Simulation summary

With transition-state theory on r2SCAN+rVV10, we obtain for the reaction Si-H + HF → Si-F + H2 of one molecule with one Si-H bond in hydrogenated amorphous silicon nitride (SiN:H) with 20% H (modelled as Si44N62H26) (at one 1.47 Å bond picked as typical, with the attacked Si bonded to H at 1.47, N at 1.74, N at 1.75 and N at 1.77 Å, and the leaving H to 1 Si) (remark: not checked against measurements; the glass is a bond-switching model; no tunnelling or back reaction) a log10 of the pre-exponential factor in s⁻¹ at 900 °C, including the zero-point contribution of 13.0. With transition-state theory on r2SCAN+rVV10, we obtain for the reaction Si-N + CH3OH → Si-OCH3 + H-N of one molecule with one Si-N bond in amorphous SiCN:H with a hydrogen content of 39 at.% (simulation cell Si₃₆N₂₂C₂₈H₅₄) (one typical reaction site, bond length 1.76 Å, first shell of the attacked Si: 4 N, of the leaving N: 1 H and 2 Si at 112° and 113° to the bond) (remark: not checked against measurements; the glass is a bond-switching model; the highest of 2 saddles; no tunnelling or back reaction) a log10 of the pre-exponential factor in s⁻¹ at 900 °C, including the zero-point contribution of 10.7. Calculations on the reaction Si-O + NH3 → Si-NH2 + H-O of one molecule with one Si-O bond in organosilicate glass (SiCOH) with 25% of its bridges as Si-CH₂-Si (Si₃₂C₁₆O₄₈H₃₂ model) (single 1.62 Å bond picked for low TS energy, attacked Si 4-fold coordinated by O, leaving O 2-fold coordinated by Si, bond angle at that O 162°) with transition-state theory on r2SCAN+rVV10 (remark: not checked against measurements; the glass is a bond-switching model; no tunnelling or back reaction) yield a log10 of the pre-exponential factor in s⁻¹ at 25 °C, including the zero-point contribution of 13.8, a lg k at 400 °C (rate constant k in s⁻¹, reactant molecule already beside the bond) of 2.8, a base-10 logarithm of the per-bond reaction rate in s⁻¹ under equilibrium with the gas phase (p = 1 bar, T = 400 °C) of -3.5, a log10 of the pre-exponential factor in s⁻¹ at 400 °C, including the zero-point contribution of 13.2, a lg k at 900 °C (rate constant k in s⁻¹, reactant molecule already beside the bond) of 7.1 and a base-10 logarithm of the per-bond reaction rate in s⁻¹ under equilibrium with the gas phase (p = 1 bar, T = 900 °C) of 0.3. With transition-state theory on r2SCAN+rVV10, we obtain for the reaction Si-CH3 + NH3 → Si-NH2 + CH4 of one molecule with one Si-CH3 bond in organosilica glass (SiCOH) with Si:CH3 = 3:2 (model composition Si₂₇C₁₈O₄₅H₅₄) (scission of one 1.83 Å bond chosen for its low-energy product, with 3 O and 1 C around the attacked silicon and 3 H and 1 Si around the leaving carbon, whose other bonds lie 110°, 111° and 113° from it) (remark: not checked against measurements; the glass is a bond-switching model; no tunnelling or back reaction) a log10 of the pre-exponential factor in s⁻¹ at 900 °C, including the zero-point contribution of 11.8. Calculations on the reaction Si-C + NH3 → Si-NH2 + H-C of one molecule with one Si-C bond in amorphous SiBCN with 8% H (modelled as Si28B24N54C8H10) (at one 1.77 Å bond picked for a low transition state and for a low product, with the attacked Si bonded to 2 N and 1 C, and the leaving C to 1 B and 2 Si at angles of 110° and 117° to the bond) with transition-state theory on r2SCAN+rVV10 (remark: not checked against measurements; the glass is a bond-switching model; the attacked bond doesn't fully break; no tunnelling or back reaction) yield a log10 of the pre-exponential factor in s⁻¹ at 25 °C, including the zero-point contribution of 15.6, a log10 of the pre-exponential factor in s⁻¹ at 400 °C, including the zero-point contribution of 14.3 and a log10 of the pre-exponential factor in s⁻¹ at 900 °C, including the zero-point contribution of 13.9. With transition-state theory on r2SCAN+rVV10, we obtain for the reaction Si-CH3 + H2O → Si-OH + CH4 of one molecule with one Si-CH3 bond in organosilicate glass (SiCOH) with CH3/Si = 1/3 (Si₃₀C₁₀O₅₅H₃₀ model) (a single 1.83 Å bond, picked for its low TS energy, between the attacked Si (bound to 3 O, 1 C) and the leaving C (bound to 3 H, 1 Si, angles to the bond 110°, 111°, 112°)) (remark: not checked against measurements; the glass is a bond-switching model; no tunnelling or back reaction) a log10 of the pre-exponential factor in s⁻¹ at 25 °C, including the zero-point contribution of 14.7, a lg k at 400 °C (rate constant k in s⁻¹, reactant molecule already beside the bond) of 2.7, a base-10 logarithm of the per-bond reaction rate in s⁻¹ under equilibrium with the gas phase (p = 1 bar, T = 400 °C) of -5.6, a log10 of the pre-exponential factor in s⁻¹ at 400 °C, including the zero-point contribution of 13.4, a lg k at 900 °C (rate constant k in s⁻¹, reactant molecule already beside the bond) of 6.8 and a base-10 logarithm of the per-bond reaction rate in s⁻¹ under equilibrium with the gas phase (p = 1 bar, T = 900 °C) of -1.0. With transition-state theory on r2SCAN+rVV10, we obtain for the reaction Si-Si + HCl → Si-Cl + H-Si of one molecule with one Si-Si bond in hydrogenated amorphous SiC with 42 atomic percent hydrogen (simulated as Si₄₀C₄₄H₆₀) (breaking one 2.4 Å bond picked to give a low-energy transition state, where the target Si bonds to 3 C and 1 Si and the outgoing Si to 3 C and 1 Si, making angles of 96°, 101° and 118° with the bond being broken) (remark: not checked against measurements; the glass is a bond-switching model; no tunnelling or back reaction) a log10 of the pre-exponential factor in s⁻¹ at 25 °C, including the zero-point contribution of 13.3, a lg k at 400 °C (rate constant k in s⁻¹, reactant molecule already beside the bond) of 8.4, a base-10 logarithm of the per-bond reaction rate in s⁻¹ under equilibrium with the gas phase (p = 1 bar, T = 400 °C) of 3.7, a log10 of the pre-exponential factor in s⁻¹ at 400 °C, including the zero-point contribution of 12.8, a lg k at 900 °C (rate constant k in s⁻¹, reactant molecule already beside the bond) of 10.1 and a base-10 logarithm of the per-bond reaction rate in s⁻¹ under equilibrium with the gas phase (p = 1 bar, T = 900 °C) of 4.7. With transition-state theory on r2SCAN+rVV10, we obtain for the reaction Si-O + HBr → Si-Br + H-O of one molecule with one Si-O bond in phosphosilicate glass with one P to eight Si (modelled as Si32P4O74) (at one 1.62 Å bond picked as typical, with the attacked Si bonded to 4 O, and the leaving O to 2 Si at an angle of 148° to the bond) (remark: not checked against measurements; the glass is a bond-switching model; rough, as the saddle's unstable mode wasn't resolved; no tunnelling or back reaction) a log10 of the pre-exponential factor in s⁻¹ at 25 °C, including the zero-point contribution of 11.6, a lg k at 400 °C (rate constant k in s⁻¹, reactant molecule already beside the bond) of 4.9, a base-10 logarithm of the per-bond reaction rate in s⁻¹ under equilibrium with the gas phase (p = 1 bar, T = 400 °C) of -9.9, a log10 of the pre-exponential factor in s⁻¹ at 400 °C, including the zero-point contribution of 11.8, a lg k at 900 °C (rate constant k in s⁻¹, reactant molecule already beside the bond) of 7.9 and a base-10 logarithm of the per-bond reaction rate in s⁻¹ under equilibrium with the gas phase (p = 1 bar, T = 900 °C) of -3.6. With transition-state theory on r2SCAN+rVV10, we obtain for the reaction Si-F + NH3 → Si-NH2 + HF of one molecule with one Si-F bond in amorphous silicon oxyfluoride (SiOF) whose F atomic fraction is 7% (represented by Si₃₆F₈O₆₈) (at one 1.58 Å bond picked for a low transition state, with the attacked Si bonded to F at 1.58, O at 1.60, O at 1.61 and O at 1.62 Å, and the leaving F to Si at 1.58 Å, the 2nd of 2 such) (remark: not checked against measurements; the glass is a bond-switching model; other bonds change too; the highest of 2 saddles; rough, as the saddle's unstable mode wasn't resolved; no tunnelling or back reaction) a log10 of the pre-exponential factor in s⁻¹ at 25 °C, including the zero-point contribution of 14.5, a lg k at 400 °C (rate constant k in s⁻¹, reactant molecule already beside the bond) of 5.9, a base-10 logarithm of the per-bond reaction rate in s⁻¹ under equilibrium with the gas phase (p = 1 bar, T = 400 °C) of 0.9, a log10 of the pre-exponential factor in s⁻¹ at 400 °C, including the zero-point contribution of 13.3, a lg k at 900 °C (rate constant k in s⁻¹, reactant molecule already beside the bond) of 8.7 and a base-10 logarithm of the per-bond reaction rate in s⁻¹ under equilibrium with the gas phase (p = 1 bar, T = 900 °C) of 2.6. With transition-state theory on r2SCAN+rVV10, we obtain for the reaction B-O + H2O → B-OH + H-O of one molecule with one B-O bond in BPSG oxide with atomic ratios B/Si = 3/14 and P/Si = 2/14 (simulation cell Si₂₈B₆P₄O₇₅) (for one 1.38 Å bond taken as typical, with O (linking 1 B and 1 P at 142°) displaced from the attacked B (3-fold coordinated by O)) (remark: not checked against measurements; the glass is a bond-switching model; no tunnelling or back reaction) a log10 of the pre-exponential factor in s⁻¹ at 900 °C, including the zero-point contribution of 11.9. With transition-state theory on r2SCAN+rVV10, we obtain for the reaction Si-O + H2 → Si-H + H-O of one molecule with one Si-O bond in H-containing amorphous SiOCN (11 at.% H, simulated as Si₄₀O₄₀N₁₈C₁₀H₁₄) (at one 1.68 Å bond picked for a low transition state, with the attacked Si bonded to 2 O, 1 N and 1 C, and the leaving O to 2 Si at an angle of 153° to the bond) (remark: not checked against measurements; the glass is a bond-switching model; no tunnelling or back reaction) a log10 of the pre-exponential factor in s⁻¹ at 900 °C, including the zero-point contribution of 10.9. Calculations on the reaction Si-OH + H2 → Si-H + H2O of one molecule with one Si-OH bond in amorphous SiO2 with one OH group to six Si (modelled as Si36O75H6) (at one 1.62 Å bond picked as typical, with the attacked Si bonded to 4 O, and the leaving O to 1 H and 1 Si at an angle of 116° to the bond) with transition-state theory on r2SCAN+rVV10 (remark: not checked against measurements; the glass is a bond-switching model; no tunnelling or back reaction) yield a log10 of the pre-exponential factor in s⁻¹ at 900 °C, including the zero-point contribution of 11.3. Calculations on the reaction Si-C + H2 → Si-H + H-C of one molecule with one Si-C bond in hydrogen-free a-SiOC containing 9 at.% carbon (Si₄₂C₁₀O₆₄ cell) (scissile bond 2.05 Å, one site picked for a low-lying TS, Si reaction center bound to 2 O and 2 C, departing C bound to 4 Si at 100°, 101° and 113° from the scissile bond) with transition-state theory on r2SCAN+rVV10 (remark: not checked against measurements; the glass is a bond-switching model; other bonds change too; no tunnelling or back reaction) yield a log10 of the pre-exponential factor in s⁻¹ at 900 °C, including the zero-point contribution of 7.9. With transition-state theory on r2SCAN+rVV10, we obtain for the reaction Si-O + HF → Si-F + H-O of one molecule with one Si-O bond in vitreous Si₂N₂O (one typical bond, r = 1.64 Å, θ(Si–O–Si) = 122°, nearest neighbors of attacked Si: 1 O and 3 N, of leaving O: 2 Si) (remark: not checked against measurements; a learned potential made the glass; other bonds change too; the highest of 2 saddles; the attacked bond doesn't fully break; a higher saddle may lie on the way; no tunnelling or back reaction) a log10 of the pre-exponential factor in s⁻¹ at 900 °C, including the zero-point contribution of 12.4. Calculations on the reaction Si-O + HF → Si-F + H-O of one molecule with one Si-O bond in vitreous SiO₂ (single 1.63 Å bond picked for low TS energy, attacked Si 4-fold coordinated by O, leaving O 2-fold coordinated by Si, bond angle at that O 125°) with transition-state theory on r2SCAN+rVV10 (remark: not checked against measurements; a learned potential made the glass; no tunnelling or back reaction) yield a log10 of the pre-exponential factor in s⁻¹ at 900 °C, including the zero-point contribution of 12.2. With transition-state theory on r2SCAN+rVV10, we obtain for the reaction Si-CH3 + H2O → Si-OH + CH4 of one molecule with one Si-CH3 bond in methylated silica glass (SiCOH) with equal numbers of methyl groups and Si atoms (simulation cell Si₂₂C₂₂O₃₃H₆₆) (one bond chosen as representative, 1.84 Å long, coordination 3 O + 1 C at the attacked Si and 3 H + 1 Si at the leaving C, angles to the bond at that C 111°, 111°, 111°) (remark: not checked against measurements; the glass is a bond-switching model; no tunnelling or back reaction) a log10 of the pre-exponential factor in s⁻¹ at 900 °C, including the zero-point contribution of 12.2.